Formula & System & Functional & Shortest bond length from Cu to F [Å] & Longest bond length from Cu to F [Å] & Bond length from Cu to hydroxide [Å] \\
\hline
[CuF3(OH)]2- (solvent: water) & square planar, doublet & B3LYP-D4/C-PCM with no outer waters & 1.930 & 1.941 & 1.927 \\